Computed values

In experiments on bulk PdCu3 (Fm-3m), the band gap is 0 eV (a metal, no gap). With HISS, we obtain for the (311) surface of L12 PdCu3 in Pm-3m (6.6 Å film) a theoretical electronic band gap of 0.0 eV.

With WC, we obtain for CsVCl$_{6}$ (010) in C2/m, no. 12 (slab thickness = 13.8 Å) a valence band maximum below the vacuum level of 6.9 eV.

Calculations on an indium-for-lead substitution (next to 4 S and 2 Se) in PbSnSSe in P2/m, no. 10 (on 1 of 8 sublattice sites) with HSE06 (remark: doubtful: the cells may differ in a second way, such as a distortion that only some of them made, so their differences needn't come from the stated change) yield a substitution energy E$_{sub}$ of 0.4 eV.

With r2SCAN, we obtain for a germanium-for-thallium substitution in Pd$_{2}$TlSe$_{3}$ in P$\bar{3}$m1, no. 164 (on 1 of 6 sublattice sites) a substitution energy E$_{sub}$ of 1.4 eV.

With PBEsol, we obtain for YPdAuZn$_{5}$ in C2/m, no. 12 a formation energy of -0.4 eV/atom.

Calculations on a vanadium-for-tantalum substitution (15-fold site) in Ta$_{4}$Cr$_{3}$ in Cmmm, no. 65 (on 1 of 16 sublattice sites) with r2SCAN+SOC yield an average DOS within approximately ±0.4 eV of the Fermi level of 0.805 states/eV per atom.

With rev-vdW-DF2, we obtain for Zn$_{2}$In$_{4}$Se$_{7}$S in Pm, no. 6 an energy of mixing ΔE$_{mix}$ (reference states: ZnIn$_{2}$S$_{4}$ and ZnIn$_{2}$Se$_{4}$, both in space group R3m) of 2.267 meV atom⁻¹.

Calculations on Mg$_{2}$Rh$_{2}$Si in P4/mbm, no. 127 with PBEsol (remark: without LO-TO splitting) yield an ω$_{max}$(Γ) of 427 cm^-1.

Calculations on an indium-for-tin substitution (site 4 of 8) in AuCuSn$_{2}$ in P3m1, no. 156 (on 1 of 24 sublattice sites) with PET-MAD-S 1.6 (machine-learned potential) yield a substitution energy E$_{sub}$ of -0.2 eV.

With LDA, we obtain for HfAg$_{4}$ in I4/mmm, no. 139 a volume of 17 Å³/atom.

With HSEsol, we obtain for a neutral iridium monovacancy in WMoIrRh in Pmmm, no. 47 (32-atom supercell) an average DOS within approximately ±0.4 eV of the Fermi level of 0.477 states/eV per atom.

Calculations on a rhenium-for-zinc substitution in ZnAl$_{2}$O$_{4}$ spinel in Fd$\bar{3}$m, no. 227 (on 1 of 8 sublattice sites) with mTASK yield a total spin magnetic moment of the cell of 5 Bohr magnetons and a largest local spin magnetic moment μ$_{spin}$ of 4.257 Bohr magnetons.

Calculations on a slab cut parallel to the (100) plane of YIr$_{2}$P$_{2}$ (thickness: approx. 8 Å, indexing: ordered cell, substitution: Co for outermost Ir) with N12 yield an average DOS within approximately ±0.2 eV of the Fermi level of 0.617 states/eV per atom.

With optPBE-vdW, we obtain for CuAuO$_{2}$ (10$\bar{1}$0) in P6$_{3}$/mmc, no. 194 (slab thickness = 5.2 Å) an average DOS within approximately ±0.2 eV of the Fermi level of 0.560 states/eV per atom and a largest local spin magnetic moment μ$_{spin}$ of 0.000 Bohr magnetons.

Calculations on GaAlSe$_{3}$ in Cmc2$_{1}$, no. 36 with SevenNet-0+D3(BJ) (machine-learned potential) yield a volume of 23 Å³/atom.

Calculations on a neutral germanium monovacancy (site 5 of 10) in Ge$_{10}$Si$_{5}$C in P1, no. 1 (32-atom supercell) with HSEsol yield an average DOS within approximately ±0.4 eV of the Fermi level of 0.121 states/eV per atom.

With LDA, we obtain for Ga2AlN2As in Imm2 (remark: doubtful: it includes the strain energy of another functional's geometry) a formation energy of -0.5 eV/atom.

With r2SCAN, we obtain for La$_{6}$PtZn$_{5}$ in Cmmm, no. 65 a volume of 26 Å³/atom.

With PBEsol, we obtain for CaY$_{8}$ (110) in I4/mmm, no. 139 (slab thickness = 7.5 Å) a specific surface energy of 1.2 J/m^2.

With vdW-DF-C09, we obtain for Zr6GeSb2 in P31m an average DOS within approximately ±0.4 eV of the Fermi level of 0.631 states/eV per atom.

With HSE06, we obtain for a tin-for-indium substitution (site 3 of 3) in InAlSb$_{2}$ in Pm, no. 6 (on 1 of 12 sublattice sites) a theoretical maximum bandgap in the neighbourhood of the Fermi energy of 0.924 eV and a theoretical ε(lowest unoccupied) − ε(highest occupied) of 0.000 eV.

With rVV10, we obtain for a neutral niobium monovacancy in NbWS$_{3}$Te in Pm, no. 6 (vs. pure elements, 36 atoms/cell) an E$_{form}$ of 5.2 eV.

With HSE06, we obtain for a (100) film of AgBS2 (about 13 Å thick (on the ordered crystal's own axes), with Te for the outermost S) a theoretical electronic band gap of 1.8 eV.

With r2SCAN, we obtain for LaYAgZn (110) in F$\bar{4}$3m, no. 216 (slab thickness = 7.7 Å) an average distance from each atom to its closest neighbor of 3.061 Å, a film thickness t from the outermost nuclear positions of 5.478 Å and a closest atom–atom distance of 2.999 Å.